First-principles data

1. Sc$_{3}$O(11$\bar{2}$0) surface in P6$_{3}$22, 8.4 Å thick film: PBEsol mean density of states in a window of roughly ±0.2 eV centred on E$_{F}$ 1.246 states/eV per atom
2. La3In2Ge in P-3m1, (10-10) surface, 4.7 Å film: AM05 mean density of states in a window of roughly ±0.2 eV centred on E$_{F}$ 1.419 states/eV per atom